rev-vdW-DF2 predicts that a 2D sheet of PbBrI [P3m1, No. 156] (N = 2 layers) (remark: doubtful) has an ionization energy of 6.49 eV.
optB88-vdW gives the NbSiC2(11-20) surface [R3m, No. 160] (t_film = 6.4 Å) an ionization energy of 4.44 eV.
DFT-PBEsol predicts that the ordered Ba0.5Sr0.5O2(100) surface [Pmn21, No. 31] (t_film = 7.6 Å) has an ionization energy of 3.39 eV.
HSE06@PBE gives the GeS2-II(110) surface (t_film = 5.9 Å) an ionization energy of 7.35 eV.